Calculated properties

Calculations on the (211) surface of TiNiZn2 [Fm-3m] (no spin) with r2SCAN yield a surface energy of 1.63 J/m².
With r2SCAN, we obtain for tetragonal Fe-Ga compound FeGa [P4/mmm, no. 123] a bulk modulus of 142 GPa.
With AMSET (on r2SCAN's bands), we obtain for α-P3N5 [C2/c] (wavelength: 248, thickness: 2000, diameter: 50, bias: 3, gap: HSE06, bands: semilocal, shift: -0.42) (remark: with an input set by hand) a mobility of electrons in the photodiode of 26.3 cm²/(V s) and a mobility of holes in the photodiode of 30.1 cm²/(V s).
Calculations on trigonal Be12SiB6 [P3m1, no. 156] with PBEsol yield a calculated band gap of 0.00 eV.